Calculations on Zr4Fe4Ge7 (I4/mmm) with r²SCAN yield a largest atomic moment of 2.31 μB, a magnetisation of 0.00 T, a size of the spin polarisation at Fermi level of 0.00 % and a lead of parallel spins over the best other order of -42 meV per magnetic atom.
With r²SCAN, we obtain for Rh3Zn5 (Cmmm) a shear modulus of 46 GPa and a Young's modulus of 127 GPa.
With r²SCAN, we obtain for Sr11Cu12MgSc12Se36 (Imm2) a formation energy of -1.65 eV per atom.
With HSE, we obtain for Ce2ZrO6 (P-3m1) a theoretical band gap of 3.39 eV.
With r²SCAN, we obtain for the (1 1 0) surface of Mo3Zn2N (P4132) a work function of 4.40 eV.
Calculations on the (1 0 0) surface of Cu2CdSiO4 (I-4) with r²SCAN (remark: perhaps lowered by a distortion) yield a surface energy of 0.20 J/m².
With r²SCAN, against HSE06's band edges, we obtain for the point defect N(S) in niningerite (MgS) a defect's donor level, below the conduction-band bottom of 3.04 eV, a defect's acceptor level, above the valence-band top of 0.76 eV, a defect's deepest level, from the nearer band edge of 0.76 eV, a peak of the defect's emission of 1.99 eV and a defect's classical barrier to capture of 0.94 eV.
Calculations on Ag2CuTaTe4 (P-42m) with r²SCAN+rVV10 yield a formation energy of -0.25 eV per atom.